Y<sub>2</sub>Rh<sub>2</sub>IrAuHg<sub>2</sub> [Pmmm], (001) slab by r²SCAN+rVV10 -> work function Φ 4.58 eV
VMn4H5 [I4/m], (110) surface by r2SCAN -> work function Φ 3.57 eV